monoclinic Pt3CaSr2Si6 in C2/m / TM / heat of formation -0.74 eV/atom
cubic Zr3MgN in Pm-3m / mBEEF / heat of formation -0.78 eV/atom